First-principles data

## low-density non-crystalline InGaZnO4 (mass density 4.75 g/cm³), O atom (bonded to 2 In, 1 Ga and 1 Zn at 1.93 to 2.26 Å), defect-free, melt-quenched sample 7
HSE06 on r2SCAN geometries results
remark: such values missed their lab check; a learned potential made the glass
C_Q(¹⁷O): 2.45 MHz

## adsorbed CH3N(CH3)CH2CHN(CH3)CH3 on Co(0001)
rev-vdW-DF2 results
remark: this method missed its lab check
reaction energy to form it from the gases CH4, NH3 and H2: 4.60 eV

## gas-phase reaction SiCl3(CH2CH2CH3) + Si(NH2)4 → Si(NH2)3(NHSiCl2(CH2CH2CH3)) + HCl, second reactant: a molecular model of an amino group; surface modeled: silicon nitride
ωB97M-V//ωB97X-D3(BJ) results
Eckart tunnelling correction κ for the highest-energy TS at 100 °C: 1
Eckart tunnelling correction κ for the highest-energy TS at 200 °C: 1
Eckart tunnelling correction κ for the highest-energy TS at 300 °C: 1
Eckart tunnelling correction κ for the highest-energy TS at 400 °C: 1

## single oxygen vacancy near the interface between (100)-oriented orthorhombic Hf0.5Zr0.5O2 and the amorphous SiO2 beneath it, interface 2, depth 5.8 Å into a-SiO2, 2 silicon neighbors
hybrid DFT (HSE06) results
remark: one site in one model; a metastable level; this method missed its lab check
Et − EV (+2/+1, o-Hf0.5Zr0.5O2): 1.24 eV
transition level below conduction band of orthorhombic Hf0.5Zr0.5O2 (+2/+1): 4.32 eV
(+2/+1) charge transition level above the VBM of amorphous SiO2: 1.83 eV
conduction band minimum of amorphous SiO2 minus the (+2/+1) charge transition level: 5.64 eV
Et − EV (+1/0, o-Hf0.5Zr0.5O2): 0.87 eV
transition level below conduction band of orthorhombic Hf0.5Zr0.5O2 (+1/0): 4.70 eV

## SiCl⁺ + Br + 2e⁻ channel in electron ionization of gaseous SiClBr
r2SCAN-D4//ωB97X-D3(BJ) results
remark: not checked against measurements
thermodynamic energy threshold E_thr at 0 K: 11.26 eV

## amorphous In-Ga-Zn oxide (In:Ga:Zn = 2:3:1), O atom (bonded to 2 In and 1 Ga; 2.63 Å from the defect) at an O vacancy holding one H (charge -1; as H on metal; the missing O was bonded to 2 In, 1 Ga and 1 Zn; nearest metals In at 1.5 Å, In at 1.8 Å, In at 2.6 Å, In at 2.8 Å and Ga at 3.4 Å)
HSE06 on r2SCAN geometries results
remark: such values missed their lab check; a learned potential made the glass; metals trap two of the electrons, and in HSE06 such forms are almost never as stable as charge +1
C_Q(¹⁷O): 4.28 MHz

## vacant C site near the SiO2/4H-SiC interface, SiO2 on both polar faces, 1.3 Å into the 4H-SiC from interface 1, the Si face, (0001), of 4H-SiC against SiO2, at a site bonded to 4 Si, Fermi level at the VBM of 4H-SiC, against graphite
HISS results
remark: one site in one model; not checked against measurements
ΔEf, charge state -1: 8.37 eV
ΔEf, charge state -2: 11.46 eV

## gas-phase dissociation GaMe2(O2CH)⁻ (rearranged) → GaMe2⁻ + O2CH
ωB97M-V//ωB97X-D3(BJ) results
remark: not checked against measurements
energy change on dissociation at 0 K: 4.14 eV

## MoO(NH)Cl3(ad) → MoO(NH)Cl2(ad) + Cl(ad) on β-Mo2N(001) (Mo/N-terminated)
rev-vdW-DF2 results
dTS(Mo-Cl), breaking bond: 3.12 Å
abs(ν_imag) at the TS, rigid slab: 71 1/cm
net atomic Bader charges summed over the adsorbate in the transition state: -1.69 e
change in forward activation energy on including zero-point energy: -0.01 eV

## OH-covered Cu2O(100) (5.6 bridging OH per nm²), a model for native Cu oxide, reaction Mo(MeCp)(CO)2(NO) → Mo(CO)2(NO)* + MeCp* (Mo(MeCp)(CO)2(NO) = dicarbonyl(methylcyclopentadienyl)(nitrosyl)molybdenum), 1.43 nm² supercell, gas pressure 10 Pa
transition-state theory on HSE06-D3(BJ)//r2SCAN+rVV10 results
remark: r2SCAN+rVV10 missed its lab check on sticking probabilities; the product can fall back, so it assumes a further step that takes 1 s; with estimated vibrations
log10 of the net rate per site in s⁻¹ at 150 °C, for this reaction in the absence of competing ones: -21.4
log10 of the net rate per site in s⁻¹ at 250 °C, for this reaction in the absence of competing ones: -20.2
log10 of the net rate per site in s⁻¹ at 350 °C, for this reaction in the absence of competing ones: -19.3
log10 of the net rate per site in s⁻¹ at 450 °C, for this reaction in the absence of competing ones: -18.7

## an isolated pair of neutral Mn and As atoms, lowest electronic state found, spin-unrestricted
scalar-relativistic r2SCAN results
⟨S²⟩ value at R = 1.2 Å: 2.02
⟨S²⟩ value at R = 1.3 Å: 2.02
⟨S²⟩ value at R = 1.4 Å: 6.06
⟨S²⟩ value at R = 1.5 Å: 6.09
⟨S²⟩ value at R = 1.6 Å: 6.16
⟨S²⟩ value at R = 1.8 Å: 6.41

## rutile GeO2 in #136, Vac_O-Al_Ge associate, in the q = -1 charge state
DFT (r2SCAN) results
remark: the vacancy's electrons may be shared out unevenly
q_Bader(O) for one atom 3.6 Å from the defect center: -1.28 e

## third transition state in the aqueous cleavage of the Si-Si bond of SiH2(OH)-SiF3 (a cluster model of silicon) by HF2⁻, 3 further explicit waters, etchant at 1 mol/L, associative path; at this point: Si-F forms and H transfer
ωB97M-V/SMD//B3LYP-D4 results
partial charge on the central Si from IAO population analysis: 1.43 e
IAO atomic charge on the departing Si atom: 0.97 e
Si-F WBO (bond being formed): 0.19

## hydroxylated β-Ga2O3(010) (initially 5.8 terminal and 5.8 bridging OH/nm²) with 8.7 OH/nm² replaced by Br, A = 1.37 nm² per surface cell
HSE06//r2SCAN+rVV10 results
remark: a rebuilt layer, which a real surface needn't reach
valence band edge of the top half of the slab, referenced to the vacuum level: -8.09 eV
vacuum-referenced CBM projected on the upper half of the slab: -4.90 eV

## adsorbed HCl on a bare monoclinic HfO2 (-111) surface, coverage 0.76 per nm², reacted: split into Cl (on Hf) and H (on O), 1 Cl-H bond opened
r2SCAN+rVV10 results
shortest bond from adsorbate Cl to surface Hf: 2.54 Å
shortest bond from adsorbate H to surface O: 0.96 Å

## RuOCp adsorbed on Ru(10-15)
rev-vdW-DF2 results
adsorbate net charge from Bader charge analysis: -0.62 e
adsorbate-induced work function change, one adsorbate per 1.35 nm²: -0.40 eV
highest unscaled harmonic adsorbate frequency ω_max: 3117 1/cm

## 4H-SiC, Te_C defect, 1×10²⁰ cm⁻³ defects of charge +2 on quasi-cubic C sites of the 4H lattice, at 300 K within the RTA, ignoring scattering by free carriers
HSE06 (partly with r2SCAN force constants) + T-matrix and Boltzmann transport results
remark: the same calculation in r2SCAN missed its lab check on dopants that give free carriers; the defect's scattering is probably a little low; from a small supercell, whose images affect the defect strongly
phonon frequency at 50% thermal conductivity accumulation: 2.6 THz
phonon mean-free-path threshold below which 50% of heat conduction occurs: 710 nm

## Ta-substituted β-Ga2O3 (C2/m, Ta on Ga sites, Ta/(Ta+Ga) = 4.17 at.%, 1.6×10²¹ cm⁻³), uncharged dopants in a regular array, each next to 6 oxygen atoms, r2SCAN lattice as before doping, SOC ignored
HSE06 on r2SCAN geometries results
remark: not checked against measurements
shift of the lowest majority-spin component of the split CBM relative to the undoped CBM: -0.653 eV
majority-spin spectral weight of the lowest CBM sublevel: 8 %
energy change from undoped to doped crystal for the second-lowest majority-spin sublevel of the conduction band minimum: -0.086 eV
spectral weight of the second-lowest level into which the conduction band edge splits (majority spin): 90 %

## V_O in a-In-Ga-Zn-O (In:Ga:Zn = 2:1:1), 171-atom model no. 4, EF = E_CBM, chemical potential from ½O2
DD-PBE0 results
remark: a learned potential made the glass; not checked against measurements; corrected for the glass's own relaxation
minimum formation energy among the sites for charge +2: 2.52 eV

## in-plane P_Se + V_Se pair in a suspended 2H-WSe2 monolayer
r2SCAN+rVV10 results
remark: a lower bound, as the guest's own compounds aren't counted; not checked against measurements
E_form (neutral), W-rich, P from black P: 2.66 eV
E_form (neutral), Se-rich, P from black P: 4.28 eV

## gaseous CH2NMe2, name: dimethylaminomethyl radical
B2GP-PLYP-D3(BJ)//ωB97X-D3(BJ) results
remark: not checked against measurements; the ion is at best metastable
vertical detachment energy (VDE) of the anion: 0.16 eV

## dissociative (e,2e) reaction of gas-phase CH2BrI leading to neutral CH2I and the Br⁺ ion
B2GP-PLYP-D3(BJ)//ωB97X-D3(BJ) results
remark: this method's mean absolute error is over its lab check's limit
thermodynamic energy threshold E_thr at 0 K: 14.36 eV

## an isolated pair of neutral Ag and Hf atoms, lowest electronic state found, spin-unrestricted
scalar-relativistic CCSD(T) results
remark: unlike r2SCAN's
net number of unpaired spins at a separation of 1.8 Å: 1
net number of unpaired spins at a separation of 2 Å: 1
net number of unpaired spins at a separation of 2.2 Å: 1

## perovskite BaTiO3 with 1 V_Ba + 1 V_O per 8 f.u., zero-stress geometry with Cm symmetry, lowest-energy atomic arrangement found, axes chosen so that apc ≤ bpc ≤ cpc
DFT (LDA) results
remark: not checked against measurements; includes local shifts around the defects
average Ti polar off-centering along a: 0.051 Å
average polar shift of Ti in the b direction: 0.051 Å
avg. Ti polar shift ∥ c: 0.100 Å

## gas-phase dissociative electron attachment e⁻ + GaMe2(GeH3) → GaMe(GeH3)⁻ + CH3
r2SCAN-D4//ωB97X-D3(BJ) results
remark: not checked against measurements
thermodynamic energy threshold E_thr at 0 K: 1.39 eV

## Mg_Al–O_N pair at the 180° (10-10) domain wall in wurtzite AlN, inversion domain boundary of zigzag IDB* type, charge state 0, defect occupying (0.333, 0.667, 0) and (-0.333, 0.333, 0) in paraelectric-cell coordinates, wall area per defect 93 Å², wall advancing as a flat plane
PBEsol on r2SCAN+rVV10 geometries results
remark: not checked against measurements
largest overall uphill energy for the domain wall to get past the defect, easier of the two directions: 3.071 eV
highest overall energy barrier for domain-wall motion past the defect in the harder direction: 3.098 eV
DW migration barrier, defect-free, same wall area: 2.868 eV

## an O vacancy in amorphous Ga-Zn oxide (Ga:Zn = 1:5), mean over samples
HISS + transition-state theory with r2SCAN prefactors results
remark: a learned potential made the glass; not checked against measurements
activation energy Ea for diffusion of the defect with charge +2 between 100 and 400 °C: 1.62 eV

## S + Ar system (two neutral atoms in free space), lowest electronic state found, unrestricted calculation
scalar-relativistic r2SCAN results
⟨S²⟩ value at R = 0.15 Å: 2.00
⟨S²⟩ value at R = 0.2 Å: 2.00
⟨S²⟩ value at R = 0.25 Å: 2.00
⟨S²⟩ value at R = 0.3 Å: 2.00
⟨S²⟩ value at R = 0.35 Å: 0.00
⟨S²⟩ value at R = 0.4 Å: 0.00

## In-Ga-Zn oxide (amorphous, 1:3:6 metal atomic ratio), O atom (neighbours Ga at 1.92 Å (which has 4 O), Zn at 2.02 Å (4 O), Zn at 2.02 Å (4 O), Zn at 2.11 Å (4 O); 2.99 Å from the defect) at interstitial H (charge -1; as H on metal; nearest metals Zn at 1.6 Å, Zn at 1.7 Å, Ga at 2.3 Å, Zn at 2.9 Å and Zn at 3.0 Å)
DFT (r2SCAN) results
remark: such values missed their lab check; a learned potential made the glass; usually not the lowest form at this charge
C_Q(¹⁷O): 3.06 MHz
asymmetry parameter of the nuclear quadrupole interaction: 0.84

## the gas-phase ligand exchange SiCl(CH3)3 + BH3 → SiH(CH3)3 + BH2Cl
ωB97M-V//ωB97X-D3(BJ) results
remark: not checked against measurements
heat of reaction ΔH at 298 K: 17.1 kJ/mol
reaction Gibbs free energy (T = 100 °C, p = 1 bar): 11.4 kJ/mol
reaction Gibbs free energy (T = 200 °C, p = 1 bar): 10.1 kJ/mol
reaction Gibbs free energy (T = 300 °C, p = 1 bar): 8.8 kJ/mol
reaction Gibbs free energy (T = 400 °C, p = 1 bar): 7.6 kJ/mol

## wurtzite GaN with Mg on 25% of the cation sites and Si on 25% of the cation sites, stress-free, one quasi-random Ga24Mg12Si12N48 cell
hybrid DFT (HSE06) results
remark: the same calculation in r2SCAN+rVV10 missed its lab check
ε∞,⊥: 4.63
high-frequency dielectric constant parallel to the c axis: 4.76

## gaseous HfCp(OMe)3, name: (cyclopentadienyl)trimethoxohafnium
ωB97M-V//ωB97X-D3(BJ) results
remark: the ion is at best metastable
Hf 5d character of the added electron's orbital in the geometry-optimised anion: 59 %
Hf 6s character of the added electron's orbital in the geometry-optimised anion: 23 %
C 2p character of the added electron's orbital in the geometry-optimised anion: 7 %
O 2p character of the added electron's orbital in the geometry-optimised anion: 6 %
r_rms (added-electron orbital, anion at its optimized geometry): 2.0 Å